Calculated properties

| formula | space group | case | theory | d_NN(K–O) at q = +1 [angstrom] | d_NN(K–O) at q = 0 [angstrom] |
|---|---|---|---|---|---|
| orthorhombic zirconium oxide (ZrO2) | Pca2_1 | interstitial potassium atom | DD-RSH-CAM | 2.30 | 2.30 |